Calculated properties

Sc4In3N7 (space group I4/mmm, no. 139) (under biaxial strain of +1% in the (001) plane) was studied in GGA-PBEsol, where its hole effective mass (harmonic mean over directions) equals 0.502 m0, its strain energy equals 2.447 meV per atom and its mean in-plane stress σ∥ (positive = tensile) equals 3.424 GPa.